Computed values

the reaction Mo(cyclo[CCHCHCHCHCH])* → Mo* + cyclo[CCHCHCHCHCH]* on Si-terminated Mo5Si3(110) by harmonic transition-state theory on rev-vdW-DF2 (remark: this method missed its lab check on barriers; DFT didn't follow the whole path; the saddle is mainly another motion than the bond's breaking) -> log10(kf/s⁻¹) at 200 °C -10.8, log10(kf/s⁻¹) at 300 °C -6.5, log10(kf/s⁻¹) at 400 °C -3.5, lg(k_rev/s⁻¹) at 300 °C, site-normalised, unit coverages 5.1
homogeneous gas reaction in which InH(CH3)2 and SiH4 swap ligands to yield InH2(CH3) and SiH3CH3 by PW6B95-D3(BJ)//ωB97X-D3(BJ) (remark: not checked against measurements) -> activation enthalpy at 298 K relative to the separated reactants on the singlet surface 118.7 kJ/mol